Crystal, Space group, Case, Functional, Remark, Result
"Sb_2 on O-terminated TiN(111), O filling every site of the next N layer", -, "putative global minimum, unreacted with the surface", RPBE, the same calculation in r2SCAN+rVV10 missed its lab check; an idealized termination, "binding energy per atom relative to isolated adatoms (positive = bound) 1.02 eV; reaction energy for cluster(N) → cluster(N−1) + isolated adatom, all adsorbed 2.03 eV; average binding energy per atom of the supported cluster, free-atom reference (positive = bound) 1.25 eV"
gaseous PCl2(OiPr), -, name: dichloro(isopropoxy)phosphine, G0W0@ωB97X-D3(BJ)//ωB97X-D3(BJ), -, "binding energy of occupied level 7, counted from the highest, with levels of like energy grouped 13.0 eV; binding energy of occupied level 8, counted from the highest, with levels of like energy grouped 13.4 eV; binding energy of occupied level 9, counted from the highest, with levels of like energy grouped 14.3 eV; binding energy of occupied level 10, counted from the highest, with levels of like energy grouped 14.5 eV; binding energy of occupied level 11, counted from the highest, with levels of like energy grouped 14.6 eV; binding energy of occupied level 12, counted from the highest, with levels of like energy grouped 15.9 eV"
SiHCl3 adsorbed on Si-terminated CoSi2(111) precovered with 4.0 (Cp) per nm², -, 1.49 nm² cell, rev-vdW-DF2, the layer has a lower arrangement that the search missed, net Bader charge of the adsorbate -0.01 e; change in work function due to adsorption 0.11 eV; largest harmonic frequency of the adsorbed species 2264 cm-1
the gas-phase reaction Ag(hfac)(PH3) → Ag(hfac) + PH3, -, hfac: hexafluoroacetylacetonato, a collision-limit estimate on r2SCAN-D4//PBE0-D3(BJ), not checked against measurements, upper-limit estimate of log10(k∞ / s⁻¹) at T = 200 °C 1.7; upper-limit estimate of log10(k∞ / s⁻¹) at T = 300 °C 4.4; upper-limit estimate of log10(k∞ / s⁻¹) at T = 400 °C 6.3
"Si₃N₄ (amorphous, surface NH₂: 4.3 nm⁻², surface NH: 4.3 nm⁻²)", -, "etch step (*N)2Si(OH)2 + H2O(g) + H2O(g) → (*N)Si(OH)3 + *NH + H2O(g) (H2O breaking the Si-N back bond, with a second H2O as the proton's relay; once the site has reacted with 1 H2O), Si center, neighbors before reaction O (1.65 Å), O (1.66 Å), N (1.74 Å) and N (1.74 Å), scission of the 1.74 Å bond, 1.16 nm² cell", HSE06-D3(BJ)//r2SCAN+rVV10, "one patch of a glass that a learned potential made; one site of one small amorphous model; the surface is metastable, as it has a lower form", "calculated energy gap Eg of the thin slab with its surface states prior to the reaction 4.32 eV; E_HOMO − E_vac of the slab before reaction -5.19 eV; position of the slab's lowest empty level prior to reaction, with the vacuum level set to zero -0.87 eV"
bare Al(111), -, "N atom (bonded to O and N) of intact adsorbed N2O, coverage 0.91 per nm²", r2SCAN ΔSCF on r2SCAN+rVV10 geometries, "not checked against measurements; at best metastable, as a reacted form is lower", "core-level N 1s binding-energy shift (relative to N bonded to N and O in gaseous N2O, after adding the adsorbate-free surface's work function) -9.82 eV; initial-state part of the N 1s shift (relative to N bonded to N and O in gaseous N2O, after adding the adsorbate-free surface's work function) -3.07 eV; final-state (screening) part of the N 1s shift (relative to N bonded to N and O in gaseous N2O, after adding the adsorbate-free surface's work function) -6.75 eV"
HfZrO4, Pc, "Ta on Hf's site next to Y on Zr's site, polar orthorhombic phase, Hf and Zr in alternate (001) planes, charge -1, spin 1/2, about C1 symmetry, nucleus: O with 1 Ta at 2.14 Å, 2 Zr at 2.14 to 2.28 Å and 1 Hf at 2.22 Å, 2.14 Å from the atom with the most spin", HSE, -, isotropic hyperfine parameter a for ¹⁷O 1.43 MHz; anisotropic ¹⁷O hyperfine coupling constant b (A∥ = a + 2b) -3.38 MHz; nuclear quadrupole coupling constant of ¹⁷O 0.91 MHz; electric field gradient asymmetry parameter 0.86; Voronoi spin population of the atom 0.039 electrons; l = 1 component of the spin population in the atom's PAW sphere 0.006 electrons
CuAu-ordered GaAlAs₂, -, "vanadium dopant on a Ga site, ordered alloy, elemental reference states for all atomic chemical potentials", HSE, a hybrid suits this metal reservoir poorly; not checked against measurements, "defect formation enthalpy with the Fermi energy at midgap 0.30 eV; lowest-formation-energy charge state at midgap 0.00 e; E_f(q = 0, EF = E_VBM) 0.30 eV; E_f(q = -1, EF = E_VBM) 1.73 eV"
hydroxyl-terminated hexagonal La₂O₃(0001) with a surface OH density of 10.0 nm⁻², -, "band of the Hf-O stretch of OH bonded to Hf and two La (mixed with the skeletal bend at La bonded to eight O; one mode per cell) at the reacting site before the step O-HfCl3* + H2O → O-HfCl2(OH)* + HCl (earlier: HfCl4 binds at O-H and loses Cl as HCl), A_cell = 1.2 nm²", GGA-PBEsol, one of several forms of this termination, average length of the stretching bonds 2.057 Å
"Zn₂SnO₄ (P₄₁₂₂):Sb_Sn 25%, 3.1×10²¹ cm⁻³", -, "periodic array of neutral dopants, at the undoped r2SCAN lattice, site symmetry 2", r²SCAN, not checked against measurements, average first-shell distance around antimony 2.047 Å; shortest bond length around Sb 2.006 Å; length of the longest bond between antimony and its nearest neighbours 2.086 Å; Sb off-centering distance 0.00 Å; mean bond distance between the atom to be replaced and its first neighbours in the perfect host crystal 2.076 Å
hydrogen-passivated Si₀.₅Ge₀.₅(100)-2×1 surface (one H on each dimer atom), -, "C atom (in CH3O; bonded to 3 H and O) of reacted HCHO (turned into CH3O (with H from the slab, on Si)), coverage 0.82 × 10¹⁴ cm⁻²", r2SCAN+rVV10, one random arrangement of the alloy; other products may be lower, shortest C–H bond 1.09 Å; C-H bond length (max) 1.10 Å; carbon–oxygen bond length 1.42 Å; vertical distance above the highest heavy atom of the adsorbate-free surface 1.8 Å
wurtzite-structure ZnO containing 25 at.% sodium and 25 at.% aluminum relative to total cations, -, "unstressed, one Zn₂₄Na₁₂Al₁₂O₄₈ SQS, uniform polarity inversion across the flat-layer hexagonal state", HSE06 on r2SCAN+rVV10 geometries, not checked against measurements, polarisation switching barrier 74.0 meV per formula unit
homogeneous gas-phase protolytic reaction between W(CH₃O)₂Br₃ and CH₃OH producing W(CH₃O)₃Br₂ and HBr, -, -, transition-state theory with Eckart tunneling on ωB97M-V//ωB97X-D3(BJ), "this method missed its lab check on rates; overstated, as the saddle lies below the reactants; strong spin-orbit coupling is left out", "log10 P_rxn (per collision, T = 100 °C, high-pressure limit) -4.6; log10 P_rxn (per collision, T = 200 °C, high-pressure limit) -4.8; log10 P_rxn (per collision, T = 300 °C, high-pressure limit) -4.9; log10 P_rxn (per collision, T = 400 °C, high-pressure limit) -5.0"
reaction Rh(Me-amd)(CO)2* + O* → Rh(Me-amd)(CO)* + CO2* on Rh(111) precovered with 10.2 O per nm², -, "1.57 nm² cell, Me-amd: N,N'-dimethylacetamidinate", rev-vdW-DF2, "the barrier may be too high, as the path starts above the reactants' lowest state; the barrier may be too low, as DFT didn't follow the whole path; a lower path may have been missed; DFT didn't follow the whole path", "breaking Rh-C bond distance at the TS 1.95 Å; C-O bond length in the transition state (forming bond) 1.50 Å; magnitude of the imaginary vibrational wavenumber at the saddle point, slab kept rigid 95 cm-1; Bader charge on the adsorbate in the transition state (net) -0.15 e; zero-point energy contribution to the forward activation barrier -0.02 eV"
gas-phase protolysis NbH3Cp2 + N2H4 → NbH3(NH2NH)Cp + CpH, -, -, r2SCAN-D4//ωB97X-D3(BJ), the same calculation in ωB97M-V missed its lab check on activation energies, "Δ‡H at 298 K (singlet PES, referenced to separated reactants) 99.6 kJ/mol"
zircon-type HfSiO₄, -, "(Si_Hf–Y_Hf) defect complex, charge 0, spin 1/2, about Cs symmetry, nucleus: Hf with 8 O at 2.11 to 2.29 Å, 4.64 Å from the atom with the most spin", r2SCAN on HSE06 geometries, "a lower, rearranged state exists; the isotropic part lacks core polarization", Hf-177 isotropic HFCC -1.39 MHz; ¹⁷⁷Hf dipolar HFC A_dip (A∥ = A_iso + 2A_dip) -0.04 MHz
gaseous SeBr3, -, name: selenium tribromide, binary-encounter-Bethe (BEB) theory on G0W0 levels//ωB97X-D3(BJ), this method missed its lab check, total electron ionization (EI) cross-section maximum 17.6 Å²
c-Si, -, "(S_Si–Sn_Si) defect complex, charge-state-specific ground-state geometry", HSE, -, "V_rel (q = 0) 9.5 Å3; strain derivative of the formation energy in charge state 0 under tensile biaxial strain in the (001) plane -73 meV/%; strain derivative of the defect formation energy for uniaxial stress along [110] (tensile strain positive), charge state 0, minimum over defect orientations -47 meV/%; maximum ∂E_form/∂ε over orientations, uniaxial tension along [110] with lateral relaxation, charge state 0 -21 meV/%"
"step in which adsorbed cyclo[C(CHCH₃)CHCHCHCH] gives up H to the mixed Ni/Si-terminated NiSi(010) surface (axes b < a < c), leaving cyclo[C(CHCH₂)CHCHCHCH]*", -, -, RPBE//rev-vdW-DF2, -, activation barrier relative to the adsorbed reactant 1.61 eV; transition-state energy relative to the gas-phase reactant 0.12 eV
"adsorbed H atom on CH₃-precovered Mo(321), CH₃ precoverage 7.2 × 10¹⁴ cm⁻²", -, lateral cell area: 1.11 nm², r2SCAN+rVV10//rev-vdW-DF2, the same calculation in rev-vdW-DF2 missed its lab check on clean surfaces; the search may have missed a lower arrangement of the layer, E_f [reference species: H₂(g)] -0.84 eV; adsorption energy difference from the bare surface (positive if weaker) 0.06 eV
the aqueous equilibrium [TaO(OH)3(H2O)2] + C6H15NO3 ⇌ [Ta(C6H12NO3)(OH)2] + 4 H2O, -, "ligand, in any protonation state: triethanolamine", PBE0-D3(BJ)/SMD//B3LYP-D4 with 12 explicit outer waters, "not checked against measurements, and ωB97M-V/SMD's mean absolute error on binding constants is 2.5 log units", log Keq at 25 °C 11.0
Al(Me-amd)(CH₃)₂ on NiAl(110) terminated by both Al and Ni, -, "Me-amd: N,N'-dimethylacetamidinate", rev-vdW-DF2, this method missed its lab check on binding energies, "ΔG_ads (harmonic approximation, 200 °C, 10 Pa) 0.29 eV"
"SiH₃Cl on Br-covered, Si-terminated TiSi₂(111) (C54 phase, Br coverage 8.8 nm⁻²)", -, lateral cell area: 1.36 nm², RPBE//rev-vdW-DF2, the same calculation in rev-vdW-DF2 missed its lab check on clean surfaces; the surface itself rearranges; the layer rearranges into a lower form than its reference; the search may have missed a lower arrangement of the layer; may include a further rebuilding of the surface; the layer is metastable, ΔE_ads (negative for stable adsorption) 0.17 eV
short-circuited Pd(111)/ZrO₂(111)/Pd(111) capacitor with the film in the ferroelectric Pca2_1 phase, -, "monodomain ferroelectric 6 cation layers thick, fcc Pd strained to be commensurate with it, sharp interfaces, zero of polarization at cubic fluorite", RPBE on r2SCAN+rVV10 geometries, not checked against measurements, "E⊥ in the film (normal to the film plane, negative if opposing P) -1.0 MV/cm"